At the r²SCAN+rVV10 level, p-toluidine adsorbed on bare TiN(100) slab (1.16 nm² supercell) shows a shortest distance from the molecule's N to the surface's Ti of 2.37 Å and a total Bader charge of the adsorbed molecule of -0.09 e. According to r²SCAN+rVV10, tetrakis(dimethylamido)hafnium adsorbed on a full inhibitor layer of ethanol (bound by EtOH + OH* → C2H5O* + H2O; 4.1 per nm²) on amorphous TiO2 with 4.1 OH per 100 Å² of surface (1.46 nm² supercell) (remark: one patch of a glass that a learned potential made) has a shortest distance from the molecule's N to the surface's Ti of 2.13 Å, a d(Hf_mol···O_inh), shortest of 2.19 Å, a Hf height of the precursor above the pristine layer's top heavy atom of 0.2 Å and a total Bader charge of the adsorbed molecule of 0.15 e.